Calculated properties

Task: estimate the r²SCAN on HSE06 geometries result for the (Si_Zr + Ti_Zr) complex in monoclinic zirconia (charge +1, spin 1/2, about C1 symmetry, nucleus: Zr with 7 O at 2.04 to 2.27 Å, 2.24 Å from the atom with the most spin) (remark: a lower, rearranged state exists).
Answer: ⁹¹Zr nuclear quadrupole coupling constant (NQCC) 19.0 MHz and spin density integrated over the atom's Voronoi cell -0.004 electrons